| Crystal | Symmetry | Case | Theory | Remark | Result | experimental value |
|---|---|---|---|---|---|---|
| HfRuAl2 | F-43m | - | SCAN+rVV10 | - | average volume per atom 15 Å3/atom | - |
| KAgC2 | P42/mmc | - | DSH | - | computed minimum direct band gap 5.584 eV | - |
| Mg3Zn3GeSe8 | C2/m | - | SevenNet-0 (machine-learned potential) | - | E_f -0.7 eV atom⁻¹ | - |
| MnTe | Cmc21 | biaxially strained by -1.2% in the (100) plane | SevenNet-0+D3(BJ) (machine-learned potential) | doubtful | E_strained − E_unstrained 1.296 meV/atom; average in-plane stress (tensile positive) -0.535 GPa | - |
| La3SbBiAs | C2/c | at 0.5 GPa | DFT (r2SCAN) | - | lattice constant a 7.933 Å; unit-cell parameter b 13.70 Å; lattice parameter c 7.882 Å; calculated density 6.758 g/cm³; ⟨d_NN⟩ 3.170 Å; shortest Bi–neighbor distance in the first coordination shell 3.243 Å | - |
| ZnSnP2 | P-4m2 | under an applied pressure of 8 GPa | v2-sregTM | - | computed minimum direct band gap 1.141 eV | ZnSnP2 (I-42d) at ambient pressure: band gap 1.66 eV (298 K, direct) |
| cubic diamond (C) | - | +2.25% shear, axes [001] and [110] | N12 | without LO-TO splitting | highest Γ-point phonon frequency 1321 cm^-1 | unstrained C (diamond, Fd-3m): highest zone-centre phonon 1332 cm⁻¹ (single crystal, T2g, Raman) |
| BaNi2Si2O7 | I4/mmm | - | HISS | not the ground state | net magnetic moment μ 0.3 Bohr magnetons per atom | - |
| Mn6Bi3Se2S | C2/m | - | DFT (r2SCAN) | not the ground state | near-Fermi-level density of states (DOS, window half-width ≈ 0.4 eV) 0.275 states/eV per atom; near-E_F spin polarization 11.15 %; maximum zone-centre phonon frequency ω_max of the modelled cell 199.4 cm^-1; maximum spin magnetic moment on a single atom 4.407 μ_B; mixing energy relative to Mn2BiS and Mn2BiSe in the R-3m structure 2.361 meV/atom | - |
| Sn3SiO8 | Immm | - | hybrid DFT (HSE06) | - | computed minimum direct band gap 3.388 eV | - |
| Na2LaO6I | R-3 | -1% biaxial strain in the (11-20) plane | DD-PBE0 | - | computed minimum direct band gap 6.059 eV | - |
| Ba3Mg3AsN2H3 | R3 | - | HISS | - | average volume per atom 19 Å3/atom | - |
| AlB2-type ZrB2 | P6/mmm | biaxially strained by -0.5% in the (10-10) plane | SCAN | - | near-Fermi-level density of states (DOS, window half-width ≈ 0.2 eV) 0.098 states/eV per atom; E_strained − E_unstrained 0.970 meV/atom; average in-plane stress (tensile positive) -3.137 GPa | - |
| Ag2HgSnTeSe3 | Cm | - | hybrid DFT (HSE06) | doubtful: it includes the strain energy of another functional's geometry | E_f -0.3 eV atom⁻¹ | - |
| zincblende MgSe | F-43m | biaxially strained by +2.25% in the (111) plane | M11-L | - | computed minimum direct band gap 3.178 eV | unstrained MgSe (zinc blende, F-43m): band gap 4.05 eV (300 K) |
| Ag2GeSe2Te | Cmc21 | - | HISS+SOC | - | computed energy gap 1.1 eV | - |